Crystal	Symmetry	System	Theory	Remark	Smallest-magnitude principal value of the ¹⁷O hyperfine tensor [MHz]	Intermediate-magnitude principal value of the ¹⁷O hyperfine tensor [MHz]	Principal component of A(¹⁷O) with the largest absolute value [MHz]	Core spin-polarisation contribution to A_iso(¹⁷O) [MHz]
monoclinic HfO2	P21/c	N on O's site next to Si on Hf's site, charge 0, spin 1/2, on the O site with 4 Hf at a mean 2.20 Å, about C1 symmetry, nucleus: O with 3 Hf at 2.03 to 2.11 Å, 2.62 Å from the atom with the most spin	HSE	this charge is never the stable one	-1.04	-1.44	-7.06	1.28
α-quartz SiO2	P3_221	substitutional aluminum on the silicon site next to copper in an interstitial position, charge -1, spin 1/2, about C2 symmetry, nucleus: O with 1 Si at 1.60 Å, 1 Al at 1.75 Å and 1 Cu at 2.07 Å, 2.07 Å from the atom with the most spin, mean of 2 alike	HSE	this charge is never the stable one	-15.3	-15.4	-21.6	1.15